Simulation summary

At the HISS level, amorphous InGaZnO₄ (quenching rate = 3 K/ps) with one O atom replaced by N (O site, first coordination shell in the undefected structure: 2 Ga (1.84, 1.86 Å) + 1 In (2.20 Å)) (remark: a learned potential made the glass; not checked against measurements, and a related check on crystals missed; a single hole may be bound too weakly; one site in one model) shows a transition level ε(0/-1) measured down from the CBM of 1.43 eV and a transition level ε(0/-1) measured from the VBM of 2.23 eV.